Computed values

Compound, Symmetry, Case, Method, Result
tetragonal GeScBiTe₄, I-4m2, -, PET-OMat-S (machine-learned potential), largest normal-mode wavenumber at the simulation cell's Brillouin-zone center 222.7 cm⁻¹
hexagonal CuIn intermetallic, P6/mmm, "(10-10) slab, film 6.1 angstroms in thickness", BEEF-vdW, workfunction 4.24 eV
hexagonal Zr₄GaN₃ (zirconium gallium nitride), P6₃/mmc, "neutral missing zirconium atom (V_Zr) (3-fold site), simulation box of 48 atoms", r²SCAN, density of electronic states g(E) within roughly 0.4 eV on either side of the Fermi level 0.301 states/eV per atom
orthorhombic CdZnGeO₄, I2₁2₁2₁, "tin substitutional on germanium (Sn_Ge), 1 of 4 replaced", HSEsol, calculated largest energy gap near the Fermi level 2.919 eV; calculated highest occupied to lowest unoccupied eigenvalue gap 2.919 eV